Simulation summary

With r2SCAN, we obtain for the (C_{O} + Mo_{In}) complex in c-diindium trioxide (charge +3, on the In site with 6 O at 2.18 Å) (remark: such values missed their lab check, which had only other elements) an initial-state In 3d core-level binding energy shift relative to the pristine crystal for an atom 2.7 Å from the defect center of 1.25 eV, an initial-state In 3d core-level binding-energy shift relative to the perfect crystal (single atom 2.9 Å from the defect center, lower value of the 2 inequivalent sites at that distance) of 1.23 eV, an In 3d BE shift vs. defect-free bulk in the initial-state approximation (single atom 2.9 Å from the defect centre, higher-valued of 2 environments at this distance) of 1.55 eV, an initial-state In 3d core-level binding energy shift relative to the pristine crystal for an atom 3.5 Å from the defect center of 1.13 eV and an initial-state In 3d core-level binding energy shift relative to the pristine crystal for an atom 4.1 Å from the defect center of 1.26 eV.